We ran HSE06 on Ge_Si–Zn_Si in Si (silicon) (charge -1, spin 1/2, about Cs symmetry, nucleus: Si with 4 Si at 2.35 to 2.36 Å, 5.97 Å from the atom with the most spin) (remark: sensitive to the k-mesh; the isotropic part lacks core polarization) and found that its principal ²⁹Si hyperfine value (smallest in size) is -6.97 MHz, its principal ²⁹Si hyperfine value (middle in size) is -7.25 MHz and its principal ²⁹Si hyperfine value (largest in size) is -17.6 MHz.

We ran HSE06 on a Cu_Si center in 4H-silicon carbide (4H polytype, charge +1, spin 1, on the hexagonal site of Si, about C1 symmetry, nucleus: Si with 4 C at 1.88 to 1.89 Å, 1.88 Å from the atom with the most spin) (remark: the isotropic part lacks core polarization) and found that its principal ²⁹Si hyperfine value (smallest in size) is 9.73 MHz, its principal ²⁹Si hyperfine value (middle in size) is 10.5 MHz and its principal ²⁹Si hyperfine value (largest in size) is 10.9 MHz.

We ran HSE06 on Sn_Si–O_i in alpha-quartz silica (charge +2, spin 1, about C1 symmetry, nucleus: Si with 4 O at 1.56 to 1.92 Å, 2.77 Å from the atom with the most spin) (remark: the isotropic part lacks core polarization) and found that its principal ²⁹Si hyperfine value (smallest in size) is -5.96 MHz, its principal ²⁹Si hyperfine value (middle in size) is -6.14 MHz and its principal ²⁹Si hyperfine value (largest in size) is -14.2 MHz.

When Ge on N's site in beta-Si3N4 (P63/m) (charge -2, spin 1/2, on the N site with 3 Si at a mean 1.74 Å, about Cs symmetry, nucleus: Si with 4 N at 1.72 to 1.74 Å, 4.54 Å from the atom with the most spin) is calculated with HSE06 (remark: this charge is never the stable one; the isotropic part lacks core polarization), the principal ²⁹Si hyperfine value (smallest in size) is -57.4 MHz, the principal ²⁹Si hyperfine value (middle in size) is -57.7 MHz and the principal ²⁹Si hyperfine value (largest in size) is -68.2 MHz.

When a Zn_Si center in sinoite (disilicon dinitride oxide) (charge 0, spin 1, about C1 symmetry, nucleus: Si with 1 O at 1.61 Å and 3 N at 1.71 to 1.74 Å, 1.74 Å from the atom with the most spin) is calculated with HSE06 (remark: the isotropic part lacks core polarization), the principal ²⁹Si hyperfine value (smallest in size) is 14.4 MHz, the principal ²⁹Si hyperfine value (middle in size) is 14.6 MHz and the principal ²⁹Si hyperfine value (largest in size) is 15.1 MHz.